Calculated properties

r2SCAN+rVV10 gives P42/nmc ZrO2(100) on Ia-3 Tm2O3(110) a work of separation of 3.29 J/m², a shortest distance across of 2.08 Å and an interface dipole of 0.885 eV.
r2SCAN+rVV10 predicts that a HgIn(112̄0)/KO(010) stack (remark: this method failed a lab check: work of separation) has a work of separation of 0.609 J/m².
r2SCAN+rVV10 gives a CaMg₂Sb₂(0001)/TmN(100) stack a work of separation of 0.891 J/m², a shortest distance across of 2.16 Å and an interface dipole of 0.751 eV.
r2SCAN+rVV10 predicts that Pnma YScO3(001) on Pnma NaMgF3(001), fit 2 has a work of separation of 2.03 J/m², a shortest distance across of 1.99 Å and an interface dipole of 0.164 eV.
r2SCAN+rVV10 gives a Pt(100)/NdS(100) stack a work of separation of 3.39 J/m², a shortest distance across of 3.02 Å and a contact potential of 3.31 eV.
r2SCAN+rVV10 predicts that P-4m2 AlGaAs2(100) [zincblende (110)] on R-3m NaInS2(10-14) has a work of separation of 0.712 J/m², a shortest distance across of 2.34 Å and an interface dipole of 1.67 eV.
r2SCAN+rVV10 gives P-3m1 PtSe2(0001) on P63/mmc Zn(0001) a work of separation of 0.532 J/m², a shortest distance across of 2.72 Å and a contact potential of 0.700 eV.
r2SCAN+rVV10 predicts that I41/amd YSi2(101) on R-3m Bi2GeTe4(0001) (remark: this method failed a lab check: work of separation) has a work of separation of 0.864 J/m².
r2SCAN+rVV10 predicts that F-43m AlP(111)B on Pmn21 Cu2MgSiSe4(010), fit 2 has a work of separation of 0.927 J/m², a shortest distance across of 2.25 Å and an interface dipole of -0.00279 eV.
r2SCAN+rVV10 predicts that a hexagonal GaN(112̄0)/Ba₃SiO₅(110) stack has a work of separation of 1.73 J/m², a shortest distance across of 1.90 Å and an interface dipole of 2.64 eV.
r2SCAN+rVV10 predicts that a NiSi₂(111)/CoSn₂(100) stack, lattice match 2 has a work of separation of 1.65 J/m², a shortest distance across of 2.26 Å and a contact potential of -0.0272 eV.
r2SCAN+rVV10 gives Fd-3m ScNi2(111) on Pnna SnWO4(010) (remark: this method failed a lab check: work of separation) a work of separation of 3.16 J/m².
r2SCAN+rVV10 gives a Mg(0001)/Pd₄S(100) stack a work of separation of 3.32 J/m², a shortest distance across of 2.49 Å and a contact potential of -0.997 eV.
r2SCAN+rVV10 gives a Na₂Te(110)/HfSiO₄(110) stack a work of separation of 0.764 J/m², a shortest distance across of 2.23 Å and an interface dipole of -0.996 eV.
r2SCAN+rVV10 predicts that a TiC(100)/Re(101̄0) stack has a work of separation of 3.87 J/m², a shortest distance across of 2.13 Å and a contact potential of -0.272 eV.
r2SCAN+rVV10 gives a Rb₂CaH₄(001)/Ba₂SnO₄(001) stack a work of separation of 0.329 J/m², a shortest distance across of 2.83 Å and an interface dipole of 0.353 eV.
r2SCAN+rVV10 predicts that a Mg₂Ge(111)/CuAlS₂(110) stack has a work of separation of 0.779 J/m², a shortest distance across of 2.39 Å and an interface dipole of -1.40 eV.
r2SCAN+rVV10 predicts that a LiZnN(110)/rhombohedral BaTiO₃(112̄0) stack, lattice match 2 has a work of separation of 1.24 J/m², a shortest distance across of 1.82 Å and an interface dipole of 0.504 eV.
r2SCAN+rVV10 predicts that a ZrS₃(001)/CaWO₄(001) stack has a work of separation of 0.251 J/m², a shortest distance across of 3.03 Å and an interface dipole of -0.125 eV.
r2SCAN+rVV10 gives a film of Cu(001) on Mg-terminated KMgF₃(001) (remark: this method failed a lab check: a work of adhesion's change between two substrates) a work of separation of 0.500 J/m², a work of adhesion (at most twice the metal's surface energy) of 0.500 J/m² and a contact angle of 139 degrees.
r2SCAN+rVV10 predicts that a MgSiAs₂(110)/SrCO₃(100) stack has a work of separation of 0.758 J/m², a shortest distance across of 1.74 Å and an interface dipole of 1.06 eV.
r2SCAN+rVV10 gives I41/amd MoB(001) on Pmc21 AlGaN2(010) [wurtzite (10-10)] (remark: this method failed a lab check: work of separation) a work of separation of 2.09 J/m².
r2SCAN+rVV10 gives a ferroelectric orthorhombic ZrO₂(110)/rhombohedral Al₂O₃(011̄2) stack a work of separation of 2.00 J/m², a shortest distance across of 1.81 Å and an interface dipole of -0.272 eV.
r2SCAN+rVV10 gives a RbIO₃(112̄0)/CuGaS₂(110) stack a work of separation of 0.518 J/m², a shortest distance across of 1.93 Å and an interface dipole of -1.22 eV.